First-principles data

r2SCAN predicts that an O atom (bonded to 1 In and 2 Ga; 2.62 Å from the defect) at an O vacancy holding one H (charge -1; as H on metal; the missing O was bonded to 1 In, 1 Ga and 2 Zn; nearest metals Ga at 2.0 Å, In at 2.1 Å, Zn at 2.3 Å, Zn at 2.4 Å and In at 3.6 Å) in a-InGaZnO$_4$ (remark: such values missed their lab check; a learned potential made the glass; it may ionize in a larger cell; metals trap two of the electrons, and in HSE06 such forms are almost never as stable as charge +1) has a ¹⁷O quadrupole coupling constant (C_Q) of 5.30 MHz and an EFG asymmetry parameter η of 0.23.